{"compound": "Mg₂Cd₂HgSeTe₄", "space_group": "#8", "method": "LDA", "electron effective mass [m_e]": 0.07}
{"compound": "YInSc₂B₂N₆", "space_group": "#8", "method": "PBEsol", "remark": "doubtful", "electron effective mass [m_e]": 0.56}
{"compound": "NaK₃Br₄", "space_group": "#65", "method": "PBEsol", "electron effective mass [m_e]": 0.36}
{"compound": "B₄AsP₃", "space_group": "#8", "method": "optB86b-vdW", "remark": "doubtful", "electron effective mass [m_e]": 0.35}
{"compound": "InGa₂Al₃Sb₆", "space_group": "#156", "method": "r2SCAN", "electron effective mass [m_e]": 0.05}
{"compound": "Pb₅Ge₂S₅Se₂", "space_group": "#160", "method": "r2SCAN", "electron effective mass [m_e]": 0.22}
{"compound": "Ca4PBr5", "space_group": "C2/m", "method": "r2SCAN", "electron effective mass [m_e]": 0.55}
{"compound": "Sr₂CaMgO₄", "space_group": "#119", "method": "LDA", "electron effective mass [m_e]": 0.33}